Zn₂ScInAl₂O₈ (C2/m, #12) by HSE06 hybrid DFT (remark: doubtful: it includes the strain energy of another functional's geometry) -> formation energy referenced to the Imma phases of ZnScAlO₄ and ZnInAlO₄ 4.996 meV/atom